Calculated properties

Compound; System; Method; Ionization energy [eV]; observed
wurtzite gallium(III) arsenide; (11-20) slab, 10.0 Å thin film; GGA-PBEsol; 5.1; GaAs (F-43m): ionisation energy = 5.56 eV